First-principles data

compound	symmetry	case	functional	remark	result
Ba4TiN4	P-1	Pm-on-Ba substitution, Wyckoff site 2i, x = 0.21, y = 0.01, z = 0.06	r2SCAN with HSE06 band edges	4f levels left out	E_CBM - E(+1/0) 0.02 eV
Sr2P2S6	P21/c	(1 0 0) surface, S-terminated, with S and Sr beneath, from the bulk band edges	DFT-HSE06	-	EA 2.2 eV